Computed values

Mg₂SiO₄ in P3̄m1 by r2SCAN+SOC => theoretical maximum gap around the Fermi energy 5.611 eV, theoretical HOMO-LUMO gap 5.611 eV [expt.: Mg2SiO4 (forsterite, Pnma): band gap 8.7 eV (300 K, normal-incidence specular reflectance)]